Calculated properties

## MgRhCoSi [F-43m, #216], neutral Mg-on-Co antisite defect (MgCo), 32-atom cell, μ_i = μ_i(pure element)
DFT (r2SCAN) results
E_form: 1.36 eV

## Cd2OS [Pnma, #62], neutral vacancy on the S sublattice (VS), 32-atom cell, μ_i = μ_i(pure element)
DFT (PBEsol) results
E_form: 1.93 eV

## Cs2BaThS4 [P2/m, #10], neutral vacancy on the Cs sublattice (VCs) (site 1 of 2), 32-atom cell, μ_i = μ_i(pure element)
r²SCAN+D4 results
E_form: 3.55 eV

## Ca2CdI6 [C2/m, #12], neutral vacancy on the Ca sublattice (VCa), 27-atom cell, μ_i = μ_i(pure element)
MACE-MPA-0+D3(BJ) (machine-learned potential) results
E_form: 6.33 eV

## Ba3Mn2CoO9 [R3m, #160], neutral vacancy on the Ba sublattice (VBa) (site 1 of 3), 30-atom cell, μ_i = μ_i(pure element)
DFT (PBEsol) results
E_form: 7.81 eV

## ordered In0.75Al0.25P0.75Sb0.25 [Pm, #6], neutral Al-on-Sb antisite defect (AlSb), 32-atom cell, μ_i = μ_i(pure element)
DFT (PBEsol) results
E_form: 1.47 eV

## ordered ScP0.5As0.5 [P4/mmm, #123], neutral As-on-P antisite defect (AsP), 32-atom cell, μ_i = μ_i(pure element)
hybrid DFT (HSE06) results
remark: doubtful: it includes the strain energy of another functional's geometry
E_form: 0.15 eV

## HfTiO4 [Pnc2], neutral Ti vacancy, 24-atom cell, from the pure elements
DFT (PBEsol) results
E_form: 15.98 eV

## MgPb2SnTe4 [P2/m, #10], neutral interstitial Li (Li(i)), 32-atom cell, μ_i = μ_i(pure element)
DFT (r2SCAN) results
E_form: -0.07 eV

## ordered InP0.125As0.75Sb0.125 [Cm, #8], neutral vacancy on the As sublattice (VAs) (site 2 of 6), 32-atom cell, μ_i = μ_i(pure element)
hybrid DFT (HSE06) results
remark: doubtful: it includes the strain energy of another functional's geometry
E_form: 2.73 eV

## MoSn2 [I4/mcm], neutral H interstitial, 24-atom cell, Mo-rich
LAK results
remark: doubtful: it includes the strain energy of another functional's geometry
E_form: 0.60 eV

## Ta2Ru3In [P4/mmm, #123], neutral vacancy on the In sublattice (VIn), 24-atom cell, μ_i = μ_i(pure element)
hybrid DFT (HSE06) results
remark: doubtful: it includes the strain energy of another functional's geometry
E_form: 0.98 eV

## ordered ZnS0.75Te0.25 [P-4m2, #115], neutral vacancy on the Te sublattice (VTe), 32-atom cell, μ_i = μ_i(pure element)
hybrid DFT (HSE06) results
remark: doubtful: it includes the strain energy of another functional's geometry
E_form: 2.74 eV

## Nb3Sb [Pm-3n, #223], neutral vacancy on the Nb sublattice (VNb), supercell size: 32 atoms, chemical potential limit: Sb-rich
DFT (r2SCAN) results
E_form: 2.10 eV

## TlCuSe [P4/nmm, #129], neutral vacancy on the Se sublattice (VSe), 24-atom cell, μ_i = μ_i(pure element)
DFT (LDA) results
remark: doubtful: it includes the strain energy of another functional's geometry
E_form: 1.75 eV

## KSO4 [P-1, #2], neutral O self-interstitial (O(i)), 24-atom cell, μ_i = μ_i(pure element)
SevenNet-0 (machine-learned potential) results
remark: doubtful: it relaxed to a cell whose proportions differ from the given one's by over 8%
E_form: 0.88 eV

## ZrTiGe2O8 [Cm], neutral H interstitial, 36-atom cell, from the pure elements
r²SCAN+D3(BJ) results
E_form: 0.65 eV

## GaAl5As3Sb3 [Pm], neutral Sb vacancy (site 3 of 3), 24-atom cell, from the pure elements
DFT (PBEsol) results
E_form: 3.13 eV

## Zr4NiCu [I422, #97], neutral vacancy on the Ni sublattice (VNi), 24-atom cell, μ_i = μ_i(pure element)
hybrid DFT (HSE06) results
remark: doubtful: it includes the strain energy of another functional's geometry
E_form: 1.77 eV

## V3Cr2Al2 [R-3m], neutral Cr vacancy, 28-atom cell, from the pure elements
PET-OMat-S (machine-learned potential) results
E_form: 1.66 eV

## Ag3SnSe3 [R-3, #148], neutral Se-on-Sn antisite defect (SeSn), 28-atom cell, μ_i = μ_i(pure element)
DFT (PBEsol) results
E_form: 1.67 eV

## YZrSb [I4/mmm, #139], neutral vacancy on the Y sublattice (VY), 30-atom cell, μ_i = μ_i(pure element)
MACE-MPA-0 (machine-learned potential) results
E_form: 2.35 eV

## ScHfZr6 [P-6m2], neutral Zr interstitial, 24-atom cell, from the pure elements
r²SCAN+SOC results
remark: doubtful: it includes the strain energy of another functional's geometry
E_form: 2.92 eV

## inverse Heusler Mn2CoGe [F-43m], neutral Mn-on-Ge antisite, 32-atom cell, from the pure elements
AM05 results
remark: doubtful: it includes the strain energy of another functional's geometry
E_form: 0.95 eV